Task: estimate the HISS result for ZrNi5 (space group Cmmm).
Answer: mean atomic volume 11.9 A^3/atom

Q: What does rev-vdW-DF2 give for ScZn3InO6 (space group R3m)?
A: The calculated Eg (direct) is 1.313 eV.

Task: estimate the HISS result for Ga5PAs3Sb (space group R3m) (+1.5% uniaxial strain along [11-20]).
Answer: calculated Eg (direct) 0.818 eV, total energy per atom referenced to zero strain 2.227 meV/atom and applied uniaxial stress (σ > 0 for tension) 1.996 GPa

Task: estimate the DFT (r2SCAN) result for InGa2SbAs2 (space group Imm2).
Answer: mean atomic volume 26.6 A^3/atom

Q: What does PET-OMAD-S (machine-learned potential) give for Sc2Te3 (space group C2/c)?
A: The ΔEf is -1.20 eV per atom.

Q: What does CHGNet 0.3.0 (machine-learned potential) give for CoPdAgIn (space group Pmmm) (+3% shear strain between [001] and [010]) (remark: doubtful: it relaxed to a cell whose proportions differ from the given one's by over 8%; without LO-TO splitting)?
A: The top zone-centre optical mode is 200 cm^-1.

Task: estimate the DFT-LDA result for B1 magnesium selenide.
Answer: average high-frequency dielectric constant 6.742, orientationally averaged refractive index in the long-wavelength limit 2.596 and extraordinary minus ordinary refractive index 0.000
As measured, it has an electronic permittivity of 5.95 (rock-salt) and a refractive index of 2.44 (rock salt, at 589 nm).

Q: What does DFT-LDA give for Tl4O4ClFI2 (space group Fmm2)?
A: The electronic DOS in a window of about ±0.4 eV centered on the Fermi energy is 0.144 states/eV per atom.